First-principles data

Q: What does r2SCAN+rVV10 give for Cs2CaSiTe4 (I-42m)?
A: The density ρ is 4.46 g cm⁻³, the ΔE vs. competing phases is 56 meV per atom and the E_coh is 3.38 eV per atom.

Q: What does r²SCAN give for La32Sb31 (Pm-3m) (no spin)?
A: The density ρ is 6.06 g cm⁻³, the E_coh is 4.75 eV per atom and the electronic density of states at the Fermi level N(E_F) is 0.284 per eV per atom.